DFT results

r2SCAN ΔSCF on HSE06+D3(BJ) geometries gives a Si atom (bonded to 3 O at 1.62 to 1.66 Å and 1 Si at 2.35 Å; 1.6 Å from the defect's centre; 3.1 Å into the amorphous SiO2 from the interface) at an O vacancy (charge 0; 1.8 Å into the amorphous SiO2 from the interface) in a stack of amorphous SiO<sub>2</sub>/monolayer MoS<sub>2</sub> stack (remark: atoms' shifts narrowly missed their lab check; one small model of the interface; the frozen core made Si's shifts 12% too large in test molecules) a Si 2p CLS vs. the same atom with the defect absent of -0.86 eV.